DFT results

crystal & symmetry & method & heat of formation [eV per atom] & observed \\
\hline
zinc aluminum arsenide Zn3Al2As4 & I-42m & HSE & -0.31 & - \\
cesium molybdenum oxide CsMo3O9 & P6/mmm & r²SCAN+rVV10 & -2.21 & - \\
palladium tin oxide Pd3SnO8 & Pm & r²SCAN & -0.77 & - \\
rocksalt palladium hydride & - & r²SCAN & -0.06 & - \\
Y3Ga3Al2O12 & Ia-3d & r²SCAN & -3.13 & - \\
intermetallic YMgGa6 & P4/mmm & r²SCAN & -0.21 & - \\
CsBa5Ru2H12OF & P4/m & r²SCAN & -1.00 & - \\
ReO3-type uranium(VI) oxide & - & r²SCAN & -3.22 & formation enthalpy -1209 kJ/mol, or -3.133 eV/atom (δ, 298.15 K) \\
CrVO2(OH)2 & Pmn21 & r²SCAN+rVV10 & -2.04 & - \\
ordered Cd0.5Zn0.5CN2 & P-4m2 & r²SCAN+rVV10 & -0.04 & - \\
intermetallic LaMgPt & P-62m & r²SCAN & -0.96 & - \\
molybdenum technetium nitride MoTcN & P4/nmm & GGA-PBEsol & -0.28 & - \\
MgPd2Ag & I4/mmm & r²SCAN & -0.44 & - \\
lithium aluminum silicide Li6Al2Si & P-3m1 & GGA-PBEsol & -0.21 & - \\
GaBF4 & I-42m & r²SCAN & -2.62 & - \\
iron chromium tungsten nitride Fe2CrW2N5 & R3m & r²SCAN & -0.48 & - \\